[rev-vdW-DF2] H-transfer step from adsorbed CH₃CNHCH₂ to the Ir(111) surface, CH₃CNHCH₂* → CH₃CNHCH* + H*: carbon-hydrogen distance in the activated complex (bond being broken) = 1.40 Å, magnitude of the imaginary frequency at the transition state in the rigid-slab approximation = 527 1/cm, net charge on the adsorbate at the saddle point (Bader partitioning) = 0.02 e, change in forward activation energy on including zero-point energy = -0.14 eV
[rev-vdW-DF2] H-transfer step from adsorbed CH₃N(CH)CH₂ to the Mo(110) surface, CH₃N(CH)CH₂* → CH₃N(CH)CH* + H*: carbon-hydrogen distance in the activated complex (bond being broken) = 1.52 Å, magnitude of the imaginary frequency at the transition state in the rigid-slab approximation = 1036 1/cm, net charge on the adsorbate at the saddle point (Bader partitioning) = -1.17 e, change in forward activation energy on including zero-point energy = -0.14 eV
[rev-vdW-DF2] H-transfer step from adsorbed CH₂CHCH₂ to the Ni(111) surface, CH₂CHCH₂* → CH₂CHCH* + H*: carbon-hydrogen distance in the activated complex (bond being broken) = 1.75 Å, magnitude of the imaginary frequency at the transition state in the rigid-slab approximation = 769 1/cm, net charge on the adsorbate at the saddle point (Bader partitioning) = -0.51 e, change in forward activation energy on including zero-point energy = -0.14 eV
[rev-vdW-DF2] C₂H₆* → C₂H₅* + H* on Co/Si-terminated CoSi₂(110): carbon-hydrogen distance in the activated complex (bond being broken) = 1.69 Å, magnitude of the imaginary frequency at the transition state in the rigid-slab approximation = 811 1/cm, net charge on the adsorbate at the saddle point (Bader partitioning) = -0.26 e, change in forward activation energy on including zero-point energy = -0.11 eV